Calculated properties

* HfTa2N (space group P4/nmm): r²SCAN D_calc 15.23 g/cc, energy above the lowest-energy combination of other phases 54 meV atom⁻¹, E_coh 7.68 eV per atom, electronic density of states at the Fermi level N(E_F) 0.58 per eV per atom
* calcium fluosilicate (CaSiF6) (space group R-3): r²SCAN net magnetization 0.00 Bohr magnetons per atom
* RhPS (space group P213): r²SCAN net magnetization 0.00 Bohr magnetons per atom
* FeRu16Si15 (space group Fm-3m), (311) surface: r²SCAN E_surf 2.31 J/m^2
* Na2PbIn2O6(001) surface (space group C2/m): r²SCAN valence band maximum below the vacuum level 3.79 eV
* Sc4GeTe3 (space group Cmmm): r2SCAN, harmonic lowest Γ-point optical phonon frequency (r2SCAN, negative if imaginary) 70 cm-1, highest Γ-point phonon frequency without LO-TO splitting (r2SCAN) 234 cm-1, lowest phonon frequency at cell-doubling wave vectors from r2SCAN (negative values denote imaginary modes) 50 cm-1, frequency of the most unstable phonon mode from r2SCAN (negative, or 0 if all modes are stable) 0 cm-1, highest lattice vibrational frequency from the r2SCAN meta-GGA 236 cm-1, avg. phonon freq. (DFT, r2SCAN) 149 cm-1
* Th2Au2Sn(201) surface (space group P4/mbm): BEEF-vdW, on RPBE's structures ΔE_ads of H* (DFT, BEEF-vdW) -0.57 eV, ΔE_CO* (BEEF-vdW) -1.76 eV, BEEF-vdW adsorption energy difference E_ads(H) − E_ads(CO) 1.19 eV
* YZnPO (space group R-3m): r²SCAN bulk modulus B 108 GPa
* Li4CaP2 (space group R-3m): r²SCAN volume per atom 16.6 Å³/atom
* Nb2IrTe6 (space group P-31m), no spin: r2SCAN+rVV10 volume per atom 27.4 Å³/atom
* Li2AgIn2(0001) surface (space group R-3m): r²SCAN E_surf 0.50 J/m^2
* Ag2AuBr6 (space group P2_1/c): r²SCAN bulk modulus B 14 GPa